NiBr$_{2}$, S atom occupying a Br lattice site (SBr) in a sheet, 1-in-24 replacement
functional: DFT-LDA
M$_{tot}$ per cell: 23 μB
largest on-site spin moment: 1.304 μB

ordered W$_{0.25}$Mo$_{0.75}$Se$_{2}$ (P$\bar{6}$m2), neutral vacant Mo site (VMo) (site 1 of 2), 36 atoms/cell
functional: DFT-LDA
remark: doubtful: the moment doesn't fit the electron count, so bands are partly filled on this k-mesh
M$_{tot}$ per cell: 0.675 μB
largest on-site spin moment: 0.135 μB

CoCO3 (R-3c), neutral Co vacancy, 30-atom cell
functional: DFT (PBEsol)
remark: not the ground state; doubtful
M$_{tot}$ per cell: 9 μB

InGa3AlAs5 (P1), neutral Ga-on-As antisite (next to 1 Al, 2 Ga and 1 In), 30-atom cell
functional: PBE+D3
M$_{tot}$ per cell: 0.002 μB
largest on-site spin moment: 0.000 μB

cubic WO$_{3}$, neutral native O interstitial (O$_\text{i}$), 32 atoms/cell
functional: r2SCAN meta-GGA
M$_{tot}$ per cell: 2 μB
largest on-site spin moment: 1.627 μB

Ni$_{2}$Cu$_{3}$ (R$\bar{3}$m), Pt atom occupying a Ni lattice site (PtNi), 25% Pt doping
functional: DFT (PBEsol)
remark: doubtful
M$_{tot}$ per cell: 0.478 μB
largest on-site spin moment: 0.179 μB

kochkarite (PbBi$_{4}$Te$_{7}$) (P$\bar{3}$m1), neutral Pb-on-Te antisite (PbTe) (site 4 of 4), 36 atoms/cell
functional: PBE+D3(BJ)
remark: doubtful
M$_{tot}$ per cell: 2 μB

TiSn$_{2}$Se$_{6}$ (P$\bar{3}$m1), In atom occupying a Sn lattice site (InSn), 12.5% In doping
functional: PBE0
remark: doubtful
M$_{tot}$ per cell: 1 μB

KGaF$_{4}$ (I$\bar{4}$m2), Zn atom occupying a Ga lattice site (ZnGa), 1-in-5 replacement
functional: DFT-LDA
M$_{tot}$ per cell: 1 μB
largest on-site spin moment: 0.203 μB

WMo3S5Se3 (Pm), Bi substituting for Se (next to 3 Mo), 1 in 6
functional: PBE+D3(BJ)
remark: doubtful: the moment doesn't fit the electron count, so bands are partly filled on this k-mesh
M$_{tot}$ per cell: 0.874 μB
largest on-site spin moment: 0.099 μB

ordered In$_{0.5}$Al$_{0.5}$N (Cm), neutral native In interstitial (In$_\text{i}$), 36 atoms/cell
functional: r2SCAN meta-GGA
remark: doubtful: the moment doesn't fit the electron count, so bands are partly filled on this k-mesh
M$_{tot}$ per cell: 0.702 μB
largest on-site spin moment: 0.057 μB

ordered AlAs$_{0.5}$P$_{0.5}$ (P3m1), neutral vacant P site (VP), 36 atoms/cell
functional: HSE06 hybrid DFT
M$_{tot}$ per cell: 1 μB
largest on-site spin moment: 0.061 μB

ordered Hf$_{0.75}$Zr$_{0.25}$S$_{1.25}$Se$_{0.75}$ (Pm), neutral vacant S site (VS) (site 4 of 5), 24 atoms/cell
functional: DFT-LDA
remark: doubtful: the moment doesn't fit the electron count, so bands are partly filled on this k-mesh
M$_{tot}$ per cell: 1.454 μB
largest on-site spin moment: 0.331 μB

In$_{2}$GaP$_{3}$ (P3m1), neutral vacant P site (VP) (next to 1 Ga and 3 In), in-plane biaxial strain of +0.5%, (0001) orientation (pseudocubic {111}), 24-atom simulation cell
functional: DFT (PBEsol)
remark: doubtful
M$_{tot}$ per cell: 0.441 μB
largest on-site spin moment: 0.044 μB

Y2GaAlO6 (R3), Hf substituting for Y (site 1 of 2), 1 in 8
functional: PBE+rVV10L
M$_{tot}$ per cell: 0.999 μB
largest on-site spin moment: 0.324 μB

Mg2ZnO3 (P-3m1), neutral Zn vacancy, under +3% of biaxial strain in the (0001) plane ({111} on the underlying cubic axes), 24-atom cell
functional: DFT (PBEsol)
M$_{tot}$ per cell: 2 μB
largest on-site spin moment: 0.201 μB